{"formula": "KGe2N3", "sg": "Cmc21", "xc": "r2SCAN", "shear elastic modulus [GPa]": 88, "E [GPa]": 223}
{"formula": "beta-uranyl hydroxide", "xc": "r2SCAN+rVV10", "shear elastic modulus [GPa]": 18, "E [GPa]": 46}